Simulation summary

r²SCAN gives interstitial Cl in amorphous InGaZnO4 (cooled at 270 K/ps) (charge -1, as a chloride ion, with Cl bonded to Zn at 2.38 Å, Zn at 2.41 Å, In at 2.67 Å) (remark: a learned potential made the glass) a highest local vibrational mode frequency of the defect (harmonic, frozen host) of 280 1/cm and a Bader effective charge of that Cl of -0.66 e.